Computed values

When monoclinic Al2O3 in C2/c is calculated with r²SCAN, the compression modulus is 216 GPa. Experiment gives Al2O3 (corundum, R-3c) a bulk modulus of 253 GPa (isothermal, ruby, powder XRD).

When trigonal ScIr2O6 in P-31m is calculated with r²SCAN, the compression modulus is 186 GPa.

We ran r²SCAN on monoclinic AgPO3 in P21/c and found that its compression modulus is 50 GPa.

We ran r²SCAN on tetragonal YPt3Sn in I4mm and found that its compression modulus is 120 GPa.

We ran r²SCAN on monoclinic Co7Ge3 in C2/m and found that its compression modulus is 191 GPa.

We ran r²SCAN on tetragonal Pd5GaP in P4/mmm and found that its compression modulus is 181 GPa.

We ran r²SCAN on orthorhombic ErWB4 in Pbam and found that its compression modulus is 235 GPa.

When orthorhombic Nb2IrZn in Pmmm is calculated with r²SCAN, the compression modulus is 208 GPa.

We ran r²SCAN on rhombohedral Sc4Ni2PtZn in R-3m and found that its compression modulus is 112 GPa.

When Ca3Au2 in P4/mbm is calculated with r²SCAN, the compression modulus is 46 GPa.

We ran r²SCAN on orthorhombic HoPt2Si in Pnma and found that its compression modulus is 163 GPa.

We ran r²SCAN on tetragonal TiNb4Mo5 in P4/mmm and found that its compression modulus is 214 GPa.